Simulation summary

Task: estimate the HSE06 ΔSCF on r2SCAN+rVV10 geometries result for a surface Hf atom (bonded to 5 O, and to O of the adsorbate; 0.8 Å below the adsorbate-free surface's top heavy atom) beside intact adsorbed MeOH on bare monoclinic HfO2(001) (coverage 0.95 per nm²) (remark: its lab check passed, but had no case like this; the surface is metastable, as it has a lower form; its calibration, in a metal, may not carry over; at best metastable, as a reacted form is lower; less sure for a transition metal in a compound).
Answer: binding energy Eb of the hafnium 4f7/2 level with respect to the vacuum level of the surface without adsorbates (calibrated to one measured line) 22.23 eV